Computed values

trigonal In2PSb (P3m1), Sb_In⁰ center (next to 1 P and 3 Sb), vs. pure elements, 36 atoms/cell / PET-OMat-S+D3(BJ) (machine-learned potential) / ΔEf: 1.1 eV
rhombohedral Ga7AsSb6 (R3m) / MACE-MPA-0 (machine-learned potential) / C44: 22.26 GPa / ν (Hill average): 0.281 / Vickers hardness (empirical model): 3.848 GPa
La2MnSb4 (P-4m2), neutral Sb vacancy (site 2 of 3), 28-atom cell / vdW-DF / DOS near EF (about ±0.4 eV): 0.459 states/eV per atom / spin polarization around the Fermi energy: -2.77 % / M_tot per cell: 0.132 Bohr magnetons / largest atomic spin magnetic moment: 3.907 Bohr magnetons
monoclinic Bi3SbTe6 (Cm), sheet, 3L / r²SCAN+D3(BJ) (remark: doubtful) / E_vac − E_CBM: 4.5 eV
Li6O2ClBr (P4/mmm), neutral Cl-on-Br antisite, 40-atom cell, from the pure elements / DFT-r2SCAN / ΔEf: -0.5 eV
GeSi5 (Imm2), Ga substituting for Ge, 1 in 5 / DFT-PBEsol (remark: doubtful: the k-points may have missed a band edge, or a crossing of bands) / calculated largest energy gap near the Fermi level: 0.470 eV / calculated energy separation between the highest filled and lowest empty states: 0.000 eV
(001) monoclinic Zn3Mg4O7 surface (C2/m), 13.4-Å-thick slab / revPBE / ionisation energy: 5.1 eV
Ni3Te2 (P21/m), (001) surface, 15.2 Å film / WC / calculated electronic band gap: 0.0 eV